We ran transition-state theory on rev-vdW-DF2//r2SCAN+rVV10 on Mo(CO)6 adsorbed on amorphous SiO2 with 4.1 OH per nm² (1.45 nm² cell, gas at 10 Pa) (remark: not checked against measurements; one patch of a glass that a learned potential made; the slab has a lower form) and found that its log10 of the equilibrium fractional coverage by the intact molecule, ignoring reactions (250 °C) is -8.4.